{"compound": "AsSBr", "space_group": "No. 11", "system": "ultrathin sheet, 3L", "method": "LDA", "electron affinity [eV]": 5.05}
{"compound": "Cs₂MgCl₄", "space_group": "No. 139", "system": "(100) facet, 12.6 Å thick layer", "method": "r²SCAN", "electron affinity [eV]": 1.13}
{"compound": "In₈Sn₃", "space_group": "No. 12", "method": "MACE-MPA-0 (machine-learned potential)", "remark": "doubtful: it relaxed to a cell whose proportions differ from the given one's by over 8%", "bulk modulus [GPa]": 34}
{"compound": "Mo2GaC MAX phase", "space_group": "P63/mmc", "system": "Si substituting for Ga, 1 in 8", "method": "r2SCAN+SOC", "density of states within about 0.4 eV of the Fermi level [states/eV per atom]": 0.539}
{"compound": "GaVO₄", "space_group": "No. 12", "system": "(001) facet, 6.2 Å thick layer", "method": "PBEsol", "electron affinity [eV]": 4.62}
{"compound": "TaTiMoPt", "space_group": "No. 139", "method": "EAM (force field)", "bulk modulus [GPa]": 190}
{"compound": "MgSc₂Au₄In", "space_group": "No. 166", "system": "(112̄0) facet, 4.7 Å thick layer", "method": "r2SCAN+SOC", "calculated band gap [eV]": 0.00}
{"compound": "ordered Hf₀.₂₅Zr₀.₇₅CoNiIn", "space_group": "No. 215", "method": "PBEsol+DMFT", "largest lasting moment of a d shell in the paramagnet [μB]": 0.732, "largest instantaneous moment of a d shell [μB]": 1.526, "mass enhancement of the quasiparticles": 2.067}